## LaIrZn(001) (space group #62), 12.3-Å-thick slab
DFT (PBEsol) results
vacuum work function: 2.6 eV

## Zr<sub>2</sub>ScFe<sub>2</sub>Cu (space group #107)
r2SCAN meta-GGA results
remark: doubtful: the average over energy may be far from the value at the Fermi level itself, and can even change the other way
D(E) averaged from about 0.4 eV below to about 0.4 eV above E<sub>F</sub>: 0.600 states/eV per atom

## In4AlAsSb4 (space group Imm2), (010) surface, 9.0 Å film
HSE06 hybrid DFT results
ionisation energy: 5.0 eV

## BaMg<sub>5</sub>Pt<sub>2</sub>(010) (space group #71), 12.2-Å-thick slab
HSE12s results
vacuum work function: 3.1 eV

## CrIr<sub>2</sub>Rh (space group #119)
DFT (PBEsol) results
D(E) averaged from about 0.4 eV below to about 0.4 eV above E<sub>F</sub>: 0.965 states/eV per atom
spin polarisation near the Fermi level: 18.80 %
largest on-site spin moment: 1.397 μB

## LaPd3In2 (space group P63/mmc), neutral La interstitial, 36-atom cell
MS-B86bl results
D(E) averaged from about 0.4 eV below to about 0.4 eV above E<sub>F</sub>: 0.497 states/eV per atom

## NaLiRu<sub>2</sub>O<sub>6</sub> (space group #5)
MACE-MPA-0 (machine-learned potential) results
remark: doubtful: it relaxed to a cell whose proportions differ from the given one's by over 8%
enthalpy of formation: -1.3 eV per atom

## In<sub>2</sub>O<sub>3</sub>(11-20) (space group #148), 5.5-Å-thick slab
r2SCAN+D3(BJ)-ATM results
ionisation energy: 6.8 eV
experiment: In2O3 (Ia-3): ionisation energy 8.15 eV

## HfPdAgIn (space group #216), zinc replacing indium, 1/8 substitution
r2SCAN+SOC results
remark: doubtful
substitution energy E<sub>sub</sub>: 0.3 eV

## Ba<sub>2</sub>Mg<sub>3</sub>AlGe<sub>4</sub> (space group #115)
DFT (PBEsol) results
bulk modulus B<sub>0</sub>: 50 GPa

## CsRb<sub>3</sub>C<sub>4</sub>O<sub>4</sub> (space group #38)
MS-B86bl results
mean atomic volume: 21 Å³ per atom

## Co (space group Fm-3m), Rh substituting for Co, 1 in 27
HSE06 hybrid DFT results
D(E) averaged from about 0.4 eV below to about 0.4 eV above E<sub>F</sub>: 0.417 states/eV per atom
spin polarisation near the Fermi level: -56.30 %
net spin magnetic moment per cell: 50.12 μB
largest on-site spin moment: 2.025 μB